Computed values

amorphous InGaZnO4 (cooled at 270 K/ps), O atom (of a hydroxyl; neighbours Ga at 2.06 Å (which has 5 O), Zn at 2.14 Å (5 O), In at 2.17 Å (6 O); H at 0.964 Å; 0.96 Å from the defect) at interstitial H (charge +1; as a hydroxyl; nearest metals Ga at 2.3 Å, In at 2.5 Å, Ga at 2.5 Å, Zn at 2.6 Å and Ga at 2.7 Å) by r²SCAN with half a core hole (remark: such values missed their lab check; a learned potential made the glass) → O K-edge onset energy relative to that of the same atom in the defect-free cell 2.34 eV, ΔE_centroid (O K-edge XAS, relative to the same atom without the defect) 1.63 eV
amorphous In-Ga-Zn-O (In:Ga:Zn = 1:4:1), O atom (of a hydroxyl; neighbours Ga at 1.85 Å (which has 4 O), In at 2.22 Å (6 O); H at 0.969 Å; 0.97 Å from the defect) at interstitial H (charge +1; as a hydroxyl; nearest metals Ga at 2.5 Å, In at 2.7 Å, Ga at 2.8 Å, In at 3.1 Å and Ga at 3.2 Å) by LAK with a full core hole on r²SCAN geometries (remark: such values missed their lab check; a learned potential made the glass) → O K-edge onset energy relative to that of the same atom in the defect-free cell 2.18 eV, ΔE_centroid (O K-edge XAS, relative to the same atom without the defect) 0.90 eV
amorphous In-Ga-Zn oxide (In:Ga:Zn = 5:1:6), O atom (neighbours Zn at 2.02 Å (which has 4 O), Ga at 2.07 Å (5 O), Zn at 2.10 Å (4 O), In at 2.21 Å (5 O); 3.83 Å from the defect) at an O vacancy (charge +2; the missing O was bonded to 4 Zn; nearest metals Zn at 2.0 Å, Zn at 2.1 Å, Zn at 2.1 Å, Zn at 2.3 Å and Ga at 3.3 Å) by r²SCAN with a full core hole (remark: such values missed their lab check; a learned potential made the glass) → O K-edge onset energy relative to that of the same atom in the defect-free cell -0.73 eV, ΔE_centroid (O K-edge XAS, relative to the same atom without the defect) 0.37 eV
amorphous ternary oxide containing gallium and zinc in a mole ratio of 1 to 1, O atom (neighbours Ga at 1.91 Å (which has 5 O), Zn at 2.01 Å (5 O), Zn at 2.06 Å (4 O), Zn at 2.07 Å (4 O); 2.72 Å from the defect) at an O vacancy (charge 0; the missing O was bonded to 2 Ga and 1 Zn; nearest metals Ga at 1.5 Å, Ga at 1.6 Å, Zn at 2.3 Å, Zn at 3.3 Å and Ga at 3.6 Å) by r²SCAN with a full core hole (remark: such values missed their lab check; a learned potential made the glass) → O K-edge onset energy relative to that of the same atom in the defect-free cell -0.49 eV, ΔE_centroid (O K-edge XAS, relative to the same atom without the defect) -0.09 eV
amorphous In-Ga oxide (In:Ga = 1:1), O atom (neighbours Ga at 1.82 Å (which has 4 O), Ga at 2.08 Å (4 O), In at 2.15 Å (6 O), In at 2.27 Å (6 O); 2.36 Å from the defect) at an O vacancy (charge 0; the missing O was bonded to 1 In and 2 Ga; nearest metals In at 1.5 Å, Ga at 1.8 Å, Ga at 2.5 Å, Ga at 3.0 Å and Ga at 3.6 Å) by r²SCAN with half a core hole (remark: such values missed their lab check; a learned potential made the glass) → O K-edge onset energy relative to that of the same atom in the defect-free cell -0.62 eV, ΔE_centroid (O K-edge XAS, relative to the same atom without the defect) -0.40 eV
amorphous In-Ga-Zn-O (In:Ga:Zn = 2:1:2), O atom (neighbours Ga at 1.88 Å (which has 4 O), Zn at 1.92 Å (3 O), In at 2.06 Å (4 O); 2.83 Å from the defect) at an O vacancy (charge +2; the missing O was bonded to 2 In and 1 Zn; nearest metals In at 2.2 Å, In at 2.3 Å, Zn at 2.5 Å, Zn at 2.9 Å and Ga at 3.5 Å) by r²SCAN with half a core hole (remark: such values missed their lab check; a learned potential made the glass) → O K-edge onset energy relative to that of the same atom in the defect-free cell -0.70 eV, ΔE_centroid (O K-edge XAS, relative to the same atom without the defect) -0.12 eV
amorphous ternary oxide containing indium and gallium in a mole ratio of 3 to 1, O atom (of a hydroxyl; neighbours In at 2.18 Å (which has 6 O), In at 2.20 Å (5 O), In at 2.33 Å (6 O); H at 0.971 Å; 0.97 Å from the defect) at interstitial H (charge +1; as a hydroxyl; nearest metals In at 2.7 Å, In at 2.7 Å, In at 2.8 Å, Ga at 3.1 Å and In at 3.5 Å) by LAK with a full core hole on r²SCAN geometries (remark: such values missed their lab check; a learned potential made the glass) → O K-edge onset energy relative to that of the same atom in the defect-free cell 2.45 eV, ΔE_centroid (O K-edge XAS, relative to the same atom without the defect) 0.83 eV
amorphous In-Ga-Zn-O (In:Ga:Zn = 2:3:1), O atom (of a hydroxyl; neighbours Zn at 2.08 Å (which has 5 O), In at 2.23 Å (6 O), In at 2.28 Å (7 O); H at 0.973 Å; 0.97 Å from the defect) at interstitial H (charge +1; as a hydroxyl; nearest metals Zn at 2.5 Å, In at 2.7 Å, Zn at 2.7 Å, In at 2.8 Å and Ga at 3.1 Å) by r²SCAN with a full core hole (remark: such values missed their lab check; a learned potential made the glass; includes a lasting rearrangement of the glass) → O K-edge onset energy relative to that of the same atom in the defect-free cell 1.78 eV, ΔE_centroid (O K-edge XAS, relative to the same atom without the defect) 0.82 eV
amorphous In-Ga-Zn-O (In:Ga:Zn = 1:1:2), O atom (neighbours Ga at 1.85 Å (which has 4 O), Zn at 1.99 Å (3 O), Zn at 2.07 Å (3 O), Zn at 2.10 Å (4 O); 2.45 Å from the defect) at an O vacancy (charge 0; the missing O was bonded to 1 Ga and 3 Zn; nearest metals Ga at 1.4 Å, Zn at 1.7 Å, Zn at 1.7 Å, Zn at 2.3 Å and Zn at 3.3 Å) by r²SCAN with a full core hole (remark: such values missed their lab check; a learned potential made the glass) → O K-edge onset energy relative to that of the same atom in the defect-free cell -0.22 eV, ΔE_centroid (O K-edge XAS, relative to the same atom without the defect) -0.20 eV
amorphous In-Ga-Zn-O (In:Ga:Zn = 1:3:6), O atom (neighbours Ga at 1.94 Å (which has 4 O), Zn at 2.00 Å (5 O), Zn at 2.03 Å (4 O), In at 2.17 Å (5 O); 2.52 Å from the defect) at an O vacancy (charge +2; the missing O was bonded to 1 In, 1 Ga and 2 Zn; nearest metals Ga at 2.2 Å, Zn at 2.2 Å, Zn at 2.3 Å, In at 2.5 Å and Zn at 2.9 Å) by r²SCAN with a full core hole (remark: such values missed their lab check; a learned potential made the glass) → O K-edge onset energy relative to that of the same atom in the defect-free cell 0.04 eV, ΔE_centroid (O K-edge XAS, relative to the same atom without the defect) -0.16 eV
amorphous ternary oxide containing indium and zinc in a mole ratio of 2 to 1, O atom (neighbours In at 2.00 Å (which has 4 O), In at 2.12 Å (6 O), In at 2.16 Å (6 O); 2.0 Å from the defect) at an O vacancy (charge +2; the missing O was bonded to 3 In and 1 Zn; nearest metals In at 2.0 Å, Zn at 2.4 Å, In at 2.5 Å, In at 2.6 Å and Zn at 3.2 Å) by r²SCAN with half a core hole (remark: such values missed their lab check; a learned potential made the glass) → O K-edge onset energy relative to that of the same atom in the defect-free cell 0.10 eV, ΔE_centroid (O K-edge XAS, relative to the same atom without the defect) 0.09 eV
amorphous In-Ga-Zn-O (In:Ga:Zn = 1:3:2), O atom (neighbours Ga at 1.89 Å (which has 4 O), Zn at 1.93 Å (3 O), Ga at 1.96 Å (5 O); 2.99 Å from the defect) at an O vacancy (charge 0; the missing O was bonded to 2 Ga and 1 Zn; nearest metals Ga at 1.5 Å, Ga at 1.6 Å, Zn at 1.9 Å, Ga at 3.5 Å and Zn at 3.5 Å) by r²SCAN with half a core hole (remark: such values missed their lab check; a learned potential made the glass) → O K-edge onset energy relative to that of the same atom in the defect-free cell -1.10 eV, ΔE_centroid (O K-edge XAS, relative to the same atom without the defect) 0.01 eV